First-principles data

According to r²SCAN+D3(BJ), a sheet of 4H-SnS2 in P63mc (1 layer) has a computed minimum direct band gap of 2.170 eV. Experiment gives bulk SnS2 (CdI2 type, P-3m1) a smallest direct gap of 2.88 eV (single crystal, forbidden direct transitions, optical absorption).

According to DFT-PBE, rock-salt sodium chloride (1 1 0) (15.8 Å thick layer) has a computed band-gap energy of 4.3 eV. Measurements on bulk NaCl (cubic, Fm-3m) find a band gap of 8.8 eV.

At the DFT-PBE level, intermetallic AlZr (112̄0) in P6̄m2 (10.8 Å thick layer) shows an average nearest-neighbor distance ⟨dNN⟩ of 2.872 Å, a height difference between the highest and lowest nuclei in the film of 9.128 Å and a closest atom–atom distance of 2.772 Å.

According to DFT-PBEsol, intermetallic TiCo₂Al (1 1 0) in P4/mmm (6.2 Å thick layer) has a surface formation energy of 2.1 J/m².